Simulation summary

| crystal | case | method | remark | result |
|---|---|---|---|---|
| Q³ α-cristobalite SiO2(101) surface (4.9 SiOH nm⁻²) | band of the O-H stretch of hydrogen-bonded OH bonded to Ge (mixed with the O-H stretch of hydrogen-bonded OH bonded to Si; the lower in wavenumber of 2 such; one mode per cell) at the reacting site before the step Ge-O-H* + Hf(NMe2)4 → Ge-O-Hf(NMe2)3* + HNMe2 (earlier: GeCl4 binds at O-H and loses Cl as HCl, then H2O replaces the grafted group's Cl with OH, releasing HCl (three times)), 1.6 nm² cell | PBEsol | not checked against measurements | infrared intensity (per cell, field normal to the surface) 2.2 km/mol |
| amorphous InGaZnO4 with 6.9 OH per nm² | band of the Ga-O stretch of O bonded to Ga and Si (one mode per cell) at the reacting site before the step O-H* + O-SiH2(NEt2)* → (O)2SiH2* + HNEt2 (earlier: SiH2(NEt2)2 binds at O-H and loses NEt2 as HNEt2), 1.2 nm² cell | r²SCAN+rVV10 | not checked against measurements; one small patch, and a learned potential made the glass | infrared intensity (per cell, field normal to the surface) 9.9 km/mol |
| (0001) face of beta-Si3N4 carrying 6.0 NH2 sites and 6.0 NH sites per nm² | band of the scissor of NH2 bonded to Hf and Si (mixed with the scissor of NH2 bonded to Hf; scissor of NH2 bonded to Si; 2 modes per cell) at the reacting site after the step N-HfCl(NH2)2* + NH3 → N-Hf(NH2)3* + HCl (earlier: HfCl4 binds at N-H and loses Cl as HCl, then NH3 replaces the grafted group's Cl with NH2, releasing HCl (twice)), 1.5 nm² cell | PBEsol | not checked against measurements; the product may have lower forms | infrared intensity (per cell, field normal to the surface) 16 km/mol |
| aminated monoclinic HfO2(001) with 3.8 bridging NH2 and 3.8 bridging OH per square nanometre | band of the symmetric Hf-N stretch of NH bonded to two Hf and Mo (mixed with the antisymmetric Hf-O stretch of O bonded to two Hf and Mo; one mode per cell) at the reacting site after the step N-H* + MoO2Cl2 → N-MoO2Cl* + HCl, 1.1 nm² cell | PBEsol | not checked against measurements; the product may have lower forms; less sure, as it couples to atoms that were held | infrared intensity (per cell, field normal to the surface) 0.6 km/mol |
| Si(100)-(2×1)-H phase with all dimers doubly occupied as H–Si–Si–H | band of the C-C stretch of CH bonded to two C and Ru (the lower in wavenumber of 2 such; one mode per cell) at the reacting site after the step Si-H* + RuCp2 → Si-Ru(C5H5)* + CpH, 1.2 nm² cell | PBEsol | not checked against measurements; the product may have lower forms; rough, from few k-points | infrared intensity (per cell, summed over both in-plane directions) 2.1 km/mol |
| O-covered Mo(110) (2×1, 0.5 ML, threefold hollows) | band of the bend of OH bonded to three Mo (the higher in wavenumber of 2 such; one mode per cell) at the reacting site after the step H2O → OH* + H* (H2O dissociates at a bond to H), 1.1 nm² cell | rev-vdW-DF2 | not checked against measurements; the product may have lower forms | infrared intensity (per cell, field normal to the surface) 0.6 km/mol |
| α-Al2O3(0001) surface without adsorbates | band of the C-H stretch of CH3 bonded to N (the higher in wavenumber of 2 such; 2 modes per cell) at the reacting site after the step SiMe2(NMe2)2 → SiMe2(NMe2)* + NMe2*, 1.4 nm² cell | PBEsol | not checked against measurements; other bonds also changed, which the equation doesn't show; the product may have lower forms; rough, from few k-points | infrared intensity (per cell, summed over both in-plane directions) 28 km/mol |
| bare (0001)-oriented Ru | band of the Si-C stretch of CH3 bonded to Si (one mode per cell) at the reacting site after the step SiHMe3 → SiMe3* + H*, 1.0 nm² cell | r²SCAN+rVV10 | not checked against measurements; the product may have lower forms | infrared intensity (per cell, field normal to the surface) 2.1 km/mol |